DFT results

compound	symmetry	system	functional	remark	result
InGaPAs	Pmm2	-	DFT (PBEsol)	-	volume 23.9 Å³ per atom
Ba3 Lu4 O9	#146	+2.4% biaxial strain in (10-10), no Poisson relaxation	DFT (PBEsol)	-	static dielectric constant 30.1
RbMgH2F	P4/mmm	+0.75% uniaxial strain along [110]	r2SCAN meta-GGA	without LO-TO splitting	highest zone-center phonon frequency 1074 cm⁻¹
Ba1 Cu1 Ge3	#107	-	HSE06 hybrid DFT	without LO-TO splitting	highest zone-center phonon frequency 218 cm⁻¹